First-principles data

Mn₂CoAl (F4̄3m, no. 216) | PBEsol (remark: doubtful) | max. atomic spin moment m_s: 2.420 μ_B
MoMnFeGa (F-43m) | PBEsol (remark: doubtful) | real part of the complex refractive index at 589 nm: 5.989 | extinction coefficient k at 589 nm: 4.371 | extinction coefficient k at 193 nm: 2.058
CdZn5Se3S3 (R3), 1 + 1 superlattice | GLLB-SC | electron effective mass m*: 0.16 mₑ
CeSeBr (P4/nmm, no. 129) | r2SCAN | average volume per atom: 26.9 Å^3/atom
Cd₂Ti₄SiC (P2/m, no. 10), superlattice with 1/1 periodicity | r2SCAN | mass per unit volume: 5.537 g/cm³ | ⟨d_NN⟩: 2.378 Å | length of lattice vector a: 5.984 Å | lattice parameter b: 3.170 Å | unit-cell parameter c: 7.367 Å | lattice parameter β (conventional cell): 101.7 degrees
TaNbAu₈Ag₂ (P4/mmm, no. 123), superlattice with 2/2 periodicity | PET-MAD-S 1.6 (machine-learned potential) | ΔE_f: -0.09 eV per atom
Mo₃Cd (Pm3̄n, no. 223) | PET-OMat-S (machine-learned potential) | average volume per atom: 16.6 Å^3/atom
V₂CGe (P6₃/mmc, no. 194) | r2SCAN | N(E) within ~0.4 eV of E_F: 0.612 states/eV per atom